Calculated properties

[MACE-MPA-0 (machine-learned potential)] ordered W0.25Mo0.75Ni (space group P-6m2): bulk modulus = 272 GPa
[GFN1-xTB (tight binding)] Si2GeSn (space group Pmm2), -2.4% biaxial strain in the (001) plane, other dimensions held: energy relative to the unstrained cell = 15.64 meV/atom, mean in-plane stress, positive in tension = -4.549 GPa
[DFT (PBEsol)] Mg6N2PSb (space group P4/mmm): lattice constant a = 4.246 Å, lattice constant c = 8.498 Å, density = 3.540 g/cm³, mean distance to the nearest neighbour = 2.282 Å, shortest distance from Sb to its first shell of neighbours = 3.002 Å, longest distance from Sb to its first shell of neighbours = 3.071 Å
[DFT (PBE)] NiPtPdFe (space group Pmmm), constrained to the FeCoPtNi lattice: magnetic moment = 1.10 μB/atom